formula	symmetry	case	functional	result	observed
Cu5NiSn2	Pm, monoclinic	-	LAK	electronic density of states near the Fermi level (within about 0.2 eV) 0.316 states/eV per atom	-
cubic K3Sb	Fm-3m	-	GW (G₀W₀@LDA)	calculated band gap 1.8 eV	band gap = 1.4 eV (cubic, p-type)
rutile VO2	P42/mnm, tetragonal	-1.6% biaxial strain in the (100) plane	DFT (r2SCAN)	electronic density of states near the Fermi level (within about 0.2 eV) 0.418 states/eV per atom; spin polarisation near the Fermi level 99.99 %; maximum site-projected spin moment 1.098 μB	-
GaAlN2	P3m1	-	DFT-PBEsol	frequency of the lowest Γ-point optical mode (negative values denote imaginary frequencies) 181.3 1/cm	-
In2GaAlSb4	P3m1, trigonal	-	DFT-PBEsol	C44 18.92 GPa	-
WHfSi2	Pmc21, orthorhombic	-	DFT-PBEsol	electronic density of states near the Fermi level (within about 0.2 eV) 0.603 states/eV per atom	-
HfGe2Si3N8	Cm, monoclinic	+1.6% uniaxial strain along [001]	DFT-PBEsol	maximum distance from Hf to its first-shell neighbors 2.128 Å; mean transverse strain ε_trans -0.302 %	-
CuMnO2	P-1	at 4.5 GPa	AM05	net spin moment 0.0 μB per atom	-
half-Heusler MgCuBi	F-43m, cubic	-	SevenNet-0 (machine-learned potential)	bulk modulus 58 GPa	-
AuAl5S8	F-43m, cubic	-	DFT (r2SCAN)	me* 0.25 m0	-
VMoC	P3m1, trigonal	-	SevenNet-l3i5 (machine-learned potential)	C44 72.74 GPa; Poisson's ratio νH in the Hill approximation 0.341; longitudinal sound velocity vl (polycrystalline) 6.363 km s⁻¹; speed of sound (shear waves, polycrystal) 3.129 km s⁻¹; Debye temperature from elastic wave velocities 458.1 K	-
ZnS	P3m1, trigonal	-	DFT-PBE	calculated minimum direct band gap 2.023 eV	ZnS (sphalerite, F-43m): band gap = 3.6 eV (at Γ)